Simulation summary

With DFT (LDA), we obtain for CaO (ε_[110] = -1.6%, uniaxial) a calculated energy band gap of 3.39 eV. In the lab, unstrained CaO (Fm-3m) shows a band gap of 7.0 eV.
With HSE06+D3, we obtain for H4SnNCl3 (R3, No. 146) (pressurized to 3 GPa) a calculated energy band gap of 1.42 eV.